At the DFT (PBEsol) level, the (11-20) rhombohedral GeSiCSn surface [R3m] (7.5-Å-thick slab) shows an EA of 4.42 eV.

At the DFT-LDA level, a (110) slab of orthorhombic tridymite (silicon(IV) oxide) [C222_1] (4.4-Å-thick slab) shows an EA of 2.28 eV. When SiO2 (amorphous) is measured, the electron affinity is 0.9 eV (300 K, approximate).